DFT results

Compound	Space group	Case	Theory	Remark	Result
TiN(111), with a full layer of NH in the places of the next N versus amorphous SiO2 with 4.1 OH per nm²	-	initial uptake of HfCl4 after the inhibitor (dimethylamino)trimethylsilane (100 Pa; a full layer wherever it stays), precursor supplied at 10 Pa	transition-state theory on r²SCAN+rVV10 (no better than guessing on published processes)	this method missed its lab check on sticking probabilities; first steps on ideal surfaces, not a film's selectivity; one patch of a glass that a learned potential made; the slab has a lower form; this approach missed its lab check on selectivity; uptake on SiO2 may be too high	log10 of the uptake rate on NH-covered TiN over that on SiO2 (150 °C) 13.7; log10 of the uptake rate on NH-covered TiN over that on SiO2 (250 °C) 12.0
monoclinic HfO<sub>2</sub>(010) sandwiched between TiN(001) electrodes with an excess of 3.7 O atoms/nm²	-	Hf atom (bonded to 5 O at 1.99 to 2.19 Å and 1 F at 2.02 Å; bonded to the added F; 3.6 Å into the monoclinic HfO2(010) from the electrode's outer plane) at interstitial F (2.6 Å into the monoclinic HfO2(010) from the electrode's outer plane) in a stack	LAK ΔSCF on r²SCAN geometries	atoms' shifts narrowly missed their lab check; one small model of the interface; includes a wider rearrangement of the stack; the shift's zero is unsure by a few tenths of an eV; the frozen core made Hf's shifts 21% too large in test molecules	Hf 4f core-level shift relative to the mean binding energy 3 to 5.5 Å from the metal in defect-free monoclinic HfO<sub>2</sub>(010) -0.44 eV
cubic copper	Fm-3m	Ru_Cu–Cl_Cu defect pair, supercell with 108 lattice sites	RPBE on rescaled r²SCAN geometries	not checked against measurements; the interaction reaches far, so further shells and periodic images may matter; only an order of magnitude, with no vibrational entropy	log10 of the equilibrium association constant K = [XY]/([X][Y]) in dilute solution at 100 °C (pair and free-solute concentrations per host atom) 2.3; log10 of the equilibrium association constant K = [XY]/([X][Y]) in dilute solution at 400 °C (pair and free-solute concentrations per host atom) 1.9
O_i in a-In-Ga-Zn-O (In:Ga:Zn = 5:1:6)	-	site that forms a peroxide in charge state 0, with one O bonded to Zn at 2.04 Å and In at 2.22 Å and the other to In at 2.36, 2.44 and 2.47 Å, E<sub>F</sub> at the CBM, relative to ½O<sub>2</sub>	r2SCAN meta-GGA	a learned potential made the glass; not checked against measurements, and a related check on crystals missed; one site in one model	formation energy in charge state 0 0.54 eV
a-InGaZnO<sub>4</sub> obtained at a quenching rate of 270 K ps⁻¹	-	24 Ga atoms, non-defective cell, melt-quench realization 2	LAK on r²SCAN geometries	such values missed their lab check; a learned potential made the glass	mean abs(C_Q) of Ga-71 over all sites 16.3 MHz; ⁷¹Ga QCC C_Q (mean magnitude over the 21 atoms with oxygen coordination number 4) 16.1 MHz; ⁷¹Ga QCC C_Q (mean magnitude over the 3 atoms with oxygen coordination number 5) 17.4 MHz
hydrogenated amorphous silicon nitride (SiN:H) with 20% H (modelled as Si44N62H26)	-	reaction Si-H + NH3 → Si-NH2 + H2 of one molecule with one Si-H bond, lowest found in a search over such bonds	rev-vdW-DF2 on r²SCAN+rVV10 geometries	the same calculation in r2SCAN+rVV10 missed its lab check on reaction energies; the glass is a bond-switching model	ΔE<sub>rxn</sub> (vs. free molecule + empty glass, by-product removed to the gas phase, negative = favourable) -0.90 eV
indium zinc oxide (amorphous, 1 In per 2 Zn)	-	Zn atom (neighbours O at 1.90, 1.91, 1.99 and 2.06 Å; nearest metal Zn at 2.87 Å; 4.37 Å from the defect) at an O vacancy (charge +1; the missing O was bonded to 1 In and 2 Zn; nearest metals Zn at 1.9 Å, In at 2.0 Å, Zn at 2.9 Å, Zn at 3.3 Å and Zn at 3.4 Å)	r2SCAN meta-GGA	a learned potential made the glass; it may ionize in a larger cell; this form is never the stable one in HSE06	N<sub>s</sub>↑ − N<sub>s</sub>↓ in the atom's PAW sphere 0.003 electrons; p spin population ρ<sub>p</sub> inside the atom's PAW sphere 0.003 electrons; local d spin magnetization in the PAW sphere 0.003 electrons
orthorhombic disilicon dinitride oxide	Cmc2<sub>1</sub>	Cu incorporated on the Si sublattice (Cu<sub>Si</sub>), charge 0, spin 3/2, about C1 symmetry, nucleus: Cu with 1 O at 1.81 Å and 3 N at 1.87 to 1.89 Å, part of the defect and with the most spin	DD-PBE0 on HSE06 geometries	transition-metal guests' couplings missed their lab check; much of the isotropic part may be the PAW potential's error; the orbital term is left out, and may be large	isotropic ⁶³Cu HFCC -157 MHz
ferroelectric LiTaO3	R3c	interstitial As, in the growth that favours it most, with chemical potentials relative to the elements of 0 eV for As	r²SCAN with HSE06 band edges	a lower state may be missing; the guest may have taken a host atom's site; not checked against measurements	E<sub>form</sub> at the VBM (q = +3) -6.66 eV; E<sub>form</sub> at the VBM (q = +1) 1.72 eV; formation energy for E<sub>F</sub> in the middle of the band gap 1.50 eV
CF<sub>2</sub> on a single free h-BN sheet	-	non-dissociative adsorption, θ = 0.74 nm⁻²	r²SCAN+rVV10	not checked against measurements	ΔE<sub>ads</sub> (negative means binding) -0.21 eV
H<sub>2</sub> adsorbed on the MeCp-precovered Ir(111) surface (2.5 MeCp/nm²)	-	surface cell area 1.61 nm²	optB88-vdW//rev-vdW-DF2	the same calculation in rev-vdW-DF2 missed its lab check on clean surfaces; the clean surface's cell may differ in width	shift in adsorption energy vs. the clean surface (positive if weaker) -0.04 eV
aqueous [MoCl(OH)3(H2O)2]⁻	-	octahedral, quartet	B3LYP-D4/C-PCM with no outer waters	a structure keeps a stray imaginary mode	oxygen–hydrogen bond length for the most positive hydrogen 0.972 Å; zero-point vibrational energy 227.4 kJ mol⁻¹; coordination number of Mo 6
polar orthorhombic HfO<sub>2</sub> (space group 29) with cation-site Al at 18.8% and compensating O vacancies on 4.69% of the O sublattice	-	σ = 0, Hf<sub>26</sub>Al<sub>6</sub>O<sub>61</sub> SQS (one configuration), monodomain, direction 1 = longest axis, direction 3 = +P defined from the fluorite structure	DFT-LDA	not checked against measurements; the polar phase is strongly distorted	d<sub>33,f</sub> with in-plane substrate clamping, along c -8.33 pm/V
bixbyite In2O3	Ia-3	Zn on In's site next to interstitial H, charge 0, C1 symmetry	HSE06 at r²SCAN's lattice	-	bond length r(H–O) in the defect centre 1.000 Å; H···A distance (A = nearest acceptor faced by the defect H, here O) 1.635 Å
the reaction Ni(CO)4* → Ni(CO)3* + CO* on Ni/Si-terminated NiSi(111) precovered with 2.6 H per nm²	-	1.16 nm² cell	harmonic transition-state theory on r²SCAN+rVV10//rev-vdW-DF2	the same calculation in rev-vdW-DF2 missed its lab check on clean surfaces' barriers; only an estimate, as no saddle converged; may be too fast, as any rise to the separated fragments isn't counted	log10 of the probability of reaction per impinging gas molecule at 300 °C, provided the layer does not block it 0.0
hexagonal CuGaHf	P6<sub>3</sub>/mmc	r2SCAN-relaxed structure	LAK + Boltzmann transport with a constant mean free path	not checked against measurements; the lattice has imaginary phonons at 295 K in one or more functionals	orbital magnetoresistance with the field perpendicular to the current (three-axis average, field × mean free path = 100 T nm) 1.8 %; orbital magnetoresistance with the field perpendicular to the current (three-axis average, field × mean free path = 1000 T nm) 37 %; orbital contribution to the longitudinal magnetoresistance at Bλ = 100 T nm, averaged over x, y and z 1.0 %; orbital contribution to the longitudinal magnetoresistance at Bλ = 1000 T nm, averaged over x, y and z 17 %
gas-phase reaction Zr(NMe2)4 + HF → ZrF(NMe2)3 + HNMe2	-	-	transition-state theory on PBE0-D3(BJ)	not checked against measurements; the reactants first form a complex; the barrier from the reactants' complex may be much higher; at the collision or kT/h limit	log10 of the rate per molecule in s⁻¹ at a co-reactant partial pressure of 100 Pa and 300 °C 6.9
cleavage of the Si–Si bond in the Si cluster model Si(OH)<sub>3</sub>-SiH<sub>3</sub> by H<sub>3</sub>PO<sub>4</sub> in water	-	extra explicit waters: 3, etchant: 1 M, mechanism: associative	ωB97M-V/SMD//B3LYP-D4	this method missed its lab check	reactant-complex free energy at 25 °C, referenced to the free reactants 19.7 kJ mol⁻¹; free energy ΔG of the reaction intermediate referenced to infinitely separated reactants (adduct, 25 °C) 59.2 kJ mol⁻¹; ΔG(TS2) vs. separated reactants (Si–Si cleavage, 3 H transfers, 25 °C) 97.9 kJ mol⁻¹; Gibbs free energy change from the separated reactants to the product complex at 25 °C -99.7 kJ mol⁻¹
fluorine incorporated in place of oxygen in an amorphous In-Zn-O network (In-to-Zn ratio of 1 to 5)	-	fourfold oxygen site, Zn–O bonds of 1.94, 1.94, 2.03 and 2.14 Å before substitution, ε<sub>F</sub> at the CBM, ½F<sub>2</sub> and ½O<sub>2</sub> as references	HSE06 (relaxed in HSE06)	a learned potential made the glass; not checked against measurements; one site in one model	formation energy in charge state +1 -1.57 eV; formation energy in charge state -1 -0.03 eV
hydroxylated monoclinic ZrO2(-111), with 4.5 bridging OH per nm²	-	reaction Ru(tmm)(CO)3 → Ru(tmm)(CO)2* + CO (Ru(tmm)(CO)3 = tricarbonyl(trimethylenemethane)ruthenium) at a full inhibitor layer of butylphosphonic acid (bound by BuPO3H2 + OH* → PC4H10O3* + H2O; 4.5 per nm²), less one molecule per cell,, 1.33 nm² cell	ωB97M-V//r²SCAN+rVV10	not checked against measurements; a surface atom is drawn up, over an unknown barrier; from a constrained structure, not a true saddle; the reference layer relaxed to a lower form	transition-state energy relative to the separated reactants 5.53 eV; transition-state energy relative to the adsorbed state 6.19 eV; ΔE‡ shift of the TS level by the inhibitor (inhibited − uninhibited, best site on each) 4.84 eV
gaseous ZnFI	-	name: fluoroiodozinc	PBE0-D3(BJ)//ωB97X-D3(BJ)	-	vertical ionisation energy (VIE) 10.24 eV
Al-doped antipolar orthorhombic Pbca ZrO<sub>2</sub> with 6.25% Al on the cation sites and 1.56% charge-compensating O vacancies on the O sites	-	ε<sub>xx</sub> = ε<sub>yy</sub> = +1% referred to the polar phase's (111) plane, this phase's own lowest-energy orientation, one SQS realization, Zr<sub>30</sub>Al<sub>2</sub>O<sub>63</sub>	HSE06 on r²SCAN+rVV10 geometries	not checked against measurements	calculated band gap E<sub>g</sub> (counting any defect levels) 5.20 eV
gas-phase dissociative ionization e⁻ + InMe(nPr) → In(nPr)⁺ + CH3 + 2 e⁻	-	-	ωB97M-V//ωB97X-D3(BJ)	not checked against measurements	thermochemical onset at 0 K 8.07 eV
the reaction MoOI3* → MoOI2* + I* on Mo(110)	-	-	RPBE//rev-vdW-DF2	the barrier may be too low, as DFT didn't follow the whole path	E<sub>TS</sub> − E<sub>IS</sub>, with the adsorbed reactant as initial state 0.15 eV